First-principles data

compound & symmetry & functional & volume [Å^3/atom] \\
\hline
ZrNbSiGe & Pmm2, no. 25 & r2SCAN & 17.4 \\